First-principles data

r2SCAN on r2SCAN+rVV10 geometries predicts that a free-standing (011) slab of polar orthorhombic (Pca21) HfO2 with 8 cation layers (polar axis: c, adsorbed H2O: 1 per face, cell area: 37 Å²) (remark: not checked against measurements) has an energy of the crystal that it was cut from relative to the bulk monoclinic (P21/c) phase of 61.7 meV per cation.
LDA on r2SCAN+rVV10 geometries predicts that a free-standing (011) slab of polar orthorhombic (Pca21) Hf0.5Zr0.5O2 with 8 cation layers ([001] polar axis, layer-by-layer Hf/Zr ordering, in-plane lattice vectors relaxed, as-cut reference areas, adsorbate-free, faces assigned by as-cut polarity) (remark: not checked against measurements) has an energy of the crystal that it was cut from relative to the bulk monoclinic (P21/c) phase of 43.3 meV per cation.
r2SCAN on r2SCAN+rVV10 geometries gives a substrate-free ZrO2 film 4 cation layers thick, cut parallel to the (100) plane of the cubic Fm-3m crystal (clean slab) (remark: not checked against measurements) an energy of the crystal that it was cut from relative to the bulk monoclinic (P21/c) phase of 167.6 meV per cation.